First-principles data

rock salt ZnO with Se on 2.08% of the anion sites, stress-free, Zn48O47Se cell by r2SCAN+rVV10 → effective coordination number of Zn 5.9, mean bond length of Zn 2.134 Å, effective coordination number of O 5.9, mean bond length of O 2.132 Å, effective coordination number of Se 6.0, mean bond length of Se 2.351 Å
zinc blende ZnO with Li on 4.17% of the cation sites and Sc on 4.17% of the cation sites, stress-free, one quasi-random Zn44Li2Sc2O48 cell by r2SCAN+rVV10 → effective coordination number of Zn 4.0, mean bond length of Zn 1.965 Å, effective coordination number of Sc 4.0, mean bond length of Sc 1.982 Å, effective coordination number of Li 3.9, mean bond length of Li 1.957 Å
rock salt ZnS with Cd on 50% of the cation sites, stress-free, one quasi-random Zn24Cd24S48 cell by r2SCAN+rVV10 → effective coordination number of Zn 4.1, mean bond length of Zn 2.411 Å, effective coordination number of Cd 5.5, mean bond length of Cd 2.679 Å, effective coordination number of S 4.5, mean bond length of S 2.524 Å